Q: What does rev-vdW-DF2 give for Se-substitutional Br in freestanding ML 1T-HfSe<sub>2</sub> (remark: a shallow level, mostly set by the cell's size; depends on the cell's size; such values missed their lab check)?
A: The (0/+) thermodynamic transition level above the valence band edge is 0.38 eV, the donor ionization energy (0/+) is 0.19 eV and the Fermi-level position of the +1/0 charge-state transition, with the vacuum level as zero is -5.32 eV.

Task: estimate the DFT-HSE06 result for a single O<sub>2</sub> molecule in an interstitial position in amorphous InGaZnO<sub>4</sub> cooled from the melt at 3 K/ps (adjacent to a void, where the 0 charge state is a spin-triplet O<sub>2</sub> molecule with one O coordinated to In at 2.58 Å and the other to no cation, E<sub>F</sub> at the conduction band edge, with respect to gaseous O<sub>2</sub>) (remark: a learned potential made the glass; not checked against measurements, and a related check on crystals missed; without dispersion; one site in one model).
Answer: charged-state formation energy (q = 0) 1.28 eV, charged-state formation energy (q = -1) 0.32 eV and charged-state formation energy (q = -2) -0.34 eV

Task: estimate the HSE06-D3//r²SCAN+rVV10 result for H2S adsorbed on Si(100)-(2×1), with one H on each dimer atom (coverage 0.85 per nm², intact) (remark: not checked against measurements).
Answer: binding energy to the surface (negative if bound) -0.27 eV

Q: What does r²SCAN+rVV10 give for an unsupported 6-cation-layer ZrO<sub>2</sub> (100) slab cleaved from the antipolar Pbca phase (orientation given for a 10.1 × 5.3 × 5.1 Å bulk cell, each surface carrying 2 adsorbed H<sub>2</sub>O per 27 Å²) (remark: not checked against measurements; sensitive to the arrangement of H)?
A: The magnitude of the vacuum-level step across the film is 0.00 eV and the ionisation energy change ΔIE from the bare film (bulk band-edge reference, two-face average) is -0.45 eV.

Q: What does DFT-r2SCAN give for the vacancy-N pair (V<sub>O</sub>–N<sub>O</sub>) in A-type La<sub>2</sub>O<sub>3</sub> (Q = -1 e, one O site with CN = 6, d(O–La) = 2.73 Å, the other with CN = 4, d(O–La) = 2.37–2.45 Å) (remark: leaves out electrons in basins with no nucleus)?
A: The La Bader charge averaged over 2 atoms located 2.0 Å from the center of the defect is 1.88 e, the q<sub>Bader</sub>(La) for one atom 2.9 Å from the defect center is 1.94 e, the O Bader charge averaged over 2 atoms located 3.2 Å from the center of the defect is -1.38 e, the q<sub>Bader</sub>(O) for one atom 3.3 Å from the defect center is -1.44 e, the q<sub>Bader</sub>(La) for one atom 3.4 Å from the defect center is 2.01 e and the q<sub>Bader</sub>(La) for one atom 3.5 Å from the defect center is 1.91 e.

Task: estimate the HSE06 on r²SCAN+rVV10 geometries result for P42/nmc-phase HfO<sub>2</sub> whose cation sites are 3.12% Ca and whose O sites are 1.56% vacant, the vacancies compensating the dopant (lattice-matched to the polar phase's (001) plane under 0% biaxial strain, own minimum-energy orientation, cation disorder from a single Hf<sub>31</sub>CaO<sub>63</sub> SQS) (remark: not checked against measurements).
Answer: theoretical VBM–CBM gap (counting any defect levels) 5.8 eV

Q: What does RPBE//r²SCAN+rVV10 give for the etch step (*O)3SiF + CH3F(g) → (*O)2SiF2 + *OCH3 (CH3F breaking the Si-O back bond) on α-cristobalite SiO<sub>2</sub> cut along the (101) plane and hydroxylated to 4.9 Q³ Si–OH groups per nm² (1.63 nm² surface cell) (remark: r2SCAN+rVV10 missed its lab check on barriers)?
A: The reaction barrier measured from the adsorbed initial state is 3.05 eV, the transition-state energy relative to the separated reactants is 2.99 eV and the reverse activation barrier is 1.95 eV.

Q: What does HSE06 on r²SCAN geometries give for a Zn atom (bonded to 5 O; to 4 O without the defect; 3.48 Å from the defect) at interstitial H (charge -1; as a hydroxyl; nearest metals Ga at 2.5 Å, Ga at 2.6 Å, Ga at 2.6 Å, Ga at 2.7 Å and Ga at 2.8 Å) in amorphous GaZnO_x (Ga/Zn = 5/1) (remark: such values missed their lab check; a learned potential made the glass; metals trap two of the electrons, and in HSE06 such forms are almost never as stable as charge +1)?
A: The C_Q(⁶⁷Zn) is 15.2 MHz.

Task: estimate the ωB97M-V/SMD//B3LYP-D4 with no outer waters result for the aqueous [OsO<sub>4</sub>(OH)<sub>2</sub>]²⁻ ion (distorted octahedral singlet complex).
Answer: net atomic charge of osmium from intrinsic atomic orbitals 2.33 e, mean q<sub>IAO</sub> per oxo ligand -0.75 e, average intrinsic atomic orbital (IAO) charge per OH ligand -0.67 e and charge of the most positive hydrogen atom in the intrinsic atomic orbital basis 0.360 e

Q: What does PBE0-D3(BJ) on r²SCAN+rVV10 geometries give for one CO molecule in porous organosilicate glass (SiCOH) with a CH3:Si ratio of 2:3 (Si<sub>27</sub>C<sub>18</sub>O<sub>45</sub>H<sub>54</sub> model) (deepest energy well in a single cell, centered 3.03 Å from the closest atom of the undisturbed matrix, with a closest contact of 2.77 Å between O and H) (remark: not checked against measurements; the glass is a bond-switching model)?
A: The incorporation energy relative to the isolated gas species (negative if bound) is -0.30 eV.

Task: estimate the optB88-vdW//rev-vdW-DF2 result for Al(CH<sub>3</sub>)F<sub>2</sub>* → AlF<sub>2</sub>* + CH<sub>3</sub>* on Mo(110) (remark: the same calculation in rev-vdW-DF2 missed its lab check; no saddle, as the path falls straight to the products).
Answer: energy barrier of the proposed pathway from the adsorbed reactant 0.16 eV and E<sub>a</sub>,app along the proposed path (gas-phase reactant as reference) -1.69 eV

Task: estimate the HSE06//r²SCAN+rVV10 result for initially bare amorphous HfO2, after replacing 7.5 O per nm² by S (1.20 nm² cell) (remark: a rebuilt layer, which a real surface needn't reach; one patch of a glass that a learned potential made; the slab may be too thin).
Answer: E<sub>VBM</sub> − E<sub>vac</sub> for the upper half of the slab -7.46 eV and lowest unoccupied state in the upper half of the slab, referenced to the vacuum level -3.88 eV

Task: estimate the PBEsol + Kubo-Greenwood result for randomly placed interstitial H atoms in Ti [P63/mmc] (6.2 per 100 lattice sites, atoms at rest, averaged over directions) (remark: not checked against measurements; the extrapolation to zero broadening is over 20% unsure; may be somewhat high, as the method gives the perfect crystal a resistivity too).
Answer: residual electrical resistivity 31.3 μΩ-cm and residual resistivity per unit defect concentration 5.0 μΩ cm per % of sites

Q: What does r²SCAN+rVV10 give for an unsupported (110) nanosheet comprising 2 cationic layers of t-Hf<sub>0.5</sub>Zr<sub>0.5</sub>O<sub>2</sub> (P42/nmc) (3.6 x 3.6 x 5.2 Å reference cell for hkl, interleaved Hf and Zr planes, top and bottom surfaces each with 2 H<sub>2</sub>O adsorbed per 26 Å² cell) (remark: not checked against measurements)?
A: The magnitude of the in-plane cation–anion polar displacement at the film center is 0.044 Å and the out-of-plane cation–anion polar displacement magnitude δ<sub>⊥</sub> at the film center is 0.002 Å.

Q: What does r²SCAN-D4//ωB97X-D3(BJ) give for the encounter complex in the gas-phase protolytic reaction of TiCl<sub>4</sub> with H<sub>2</sub>O<sub>2</sub> yielding Ti(OOH)Cl<sub>3</sub> and HCl (singlet spin state) (remark: not checked against measurements)?
A: The enthalpy at 298 K with respect to the infinitely separated reactants is -36.5 kJ/mol.

Q: What does r²SCAN+rVV10 give for Cl2 adsorbed on Ru(0001), with a full layer of H in fcc hollows (coverage 0.99 per nm², intact) (remark: at best metastable, as a reacted form is lower in r2SCAN+rVV10)?
A: The total Bader charge summed over the adsorbate atoms, net of nuclear charge is -0.12 e and the adsorbate-induced work function change is 0.38 eV.

Q: What does transition-state theory on optB88-vdW//r²SCAN+rVV10 give for MoCl5 adsorbed on a full inhibitor layer of butylamine (bound by BuNH2 → C4H10N* + ½ H2; 5.6 per nm²) on bare TiN(100) (1.78 nm² cell) (remark: not checked against measurements; the adsorbed precursor is ionized, so this holds only at about one per cell; with estimated vibrations)?
A: The Arrhenius activation energy for molecular desorption (400 °C) is 1.34 eV, the log10 k<sub>des</sub> (k<sub>des</sub> in s⁻¹) for desorption of the intact molecule at 250 °C is 3.9, the log10 k<sub>des</sub> (k<sub>des</sub> in s⁻¹) for desorption of the intact molecule at 400 °C is 6.8 and the log10 k<sub>des</sub> (k<sub>des</sub> in s⁻¹) for desorption of the intact molecule at 550 °C is 8.6.

Task: estimate the DFT-PBEsol result for the Au interstitial (Au<sub>i</sub>) in diamond-cubic Ge (net charge +1 e).
Answer: shortest Au–Ge distance around Au (×6) 2.55 Å

Task: estimate the RPBE on rescaled rev-vdW-DF2 geometries result for a substitutional Ru atom in the top layer of W(100) (remark: the same calculation in rev-vdW-DF2 missed its lab check on pure metals).
Answer: substitutional formation energy E<sub>form</sub> (Ru supplied by solid ruthenium, W removed to solid tungsten) -0.65 eV and energy of the impurity at this site relative to the same kind of site 4.6 Å deep (negative means more stable here) -1.21 eV

Task: estimate the r²SCAN-D4//ωB97X-D3(BJ) result for the splitting of a free AsO(OH)<sub>2</sub> molecule into neutral As(OH)<sub>2</sub> and O fragments (remark: not checked against measurements).
Answer: D_0 3.81 eV

Q: What does DFT-PBEsol give for Mg-doped rutile TiO<sub>2</sub> with 1 Mg replacing Ti and 1 O vacancy per 8 formula units (lowest-energy configuration found, (101) film coherently strained to SnO<sub>2</sub>, space group P1, ideal rutile axes) (remark: not checked against measurements; for one orientation of the dopants; the cell is polar, so this may be a frozen ferroelectric's response; undoped rutile TiO2 comes out much too soft; includes local shifts around the defects)?
A: The P<sub>ion</sub> (formal charges) is 20.1 μC/cm².

Task: estimate the harmonic transition-state theory on rev-vdW-DF2 result for SiH<sub>2</sub>Cl* dissociation to SiHCl* + H* over Si-terminated HfSi(210) (lattice constants b < c < a) (remark: this method missed its lab check on barriers).
Answer: log10(k<sub>f</sub>/s⁻¹) at 200 °C 10.3, log10(k<sub>f</sub>/s⁻¹) at 300 °C 10.8, log10(k<sub>f</sub>/s⁻¹) at 400 °C 11.1 and log10 of the reverse rate constant in s⁻¹ at 300 °C, per site at unit coverages 10.8

Task: estimate the PBE0-D3(BJ)//ωB97X-D3(BJ) result for the gas-phase dissociative ionization e⁻ + SnF4(NCMe) → SnF3(NCMe)⁺ + F + 2 e⁻ (NCMe: acetonitrile) (remark: not checked against measurements).
Answer: reaction threshold energy from thermochemistry at 0 K 11.97 eV

Task: estimate the rev-vdW-DF2//r²SCAN+rVV10 result for the reaction O-H* + Mo(MeCp)(CO)2(NO) → O-Mo(CO)2(NO)* + MeCpH (Mo(MeCp)(CO)2(NO) = dicarbonyl(methylcyclopentadienyl)(nitrosyl)molybdenum) on a-Al<sub>2</sub>O<sub>3</sub> (7.2 OH/nm²) (1.11 nm² supercell) (remark: not checked against measurements; one patch of a glass that a learned potential made; the slab has a lower form).
Answer: E(adsorbed products) − E(separated reactants) 0.05 eV, energy of the separated products relative to the separated reactants 0.73 eV, overall energy change from isolated reactants to isolated products (with annealing of the surface) 0.52 eV and product desorption energy 0.68 eV